Simulation summary

r²SCAN predicts that SiO$_{2}$ [P4$_{1}$2$_{1}$2, no. 92] (α-cristobalite structure, in tension along [001], other stresses relaxed) has a strain energy (at 1% tensile strain) of 0.2 meV/atom and a strain energy (at 2.5% tensile strain) of 1.2 meV/atom.